{"formula": "ordered In₀.₇₅Ga₀.₂₅Te", "sg": "#6", "case": "two-dimensional (2D) nanosheet, layer count 1", "xc": "HSE06@PBE", "electron affinity (EA) [eV]": 3.74}
{"formula": "ordered Ba₀.₁Sr₀.₁Ca₀.₈", "sg": "#83", "case": "neutral Ca vacancy (next to 1 Ba, 9 Ca and 2 Sr), 30-atom simulation cell", "xc": "PBE+D3(BJ)", "density of states within about 0.4 eV of the Fermi energy [states/eV per atom]": 1.191}